## ScAlO3 [No. 161]
MS2 results
orientationally averaged effective hole mass (harmonic average): 1.089 m0

## TaW2 [No. 69]
DFT-PBEsol results
N(E) within ~0.2 eV of E_F: 0.442 states/eV per atom
⟨v_F⟩: 7.942 10⁵ m/s

## Re2S3Se [P3m1]
SCAN results
remark: doubtful: it includes the strain energy of another functional's geometry
enthalpy of formation: -0.19 eV per atom

## BaCaTi2O6 [P4/mmm], -0.8% uniaxial strain along [110]
DFT-PBE results
remark: doubtful
orientationally averaged effective hole mass (harmonic average): 1.245 m0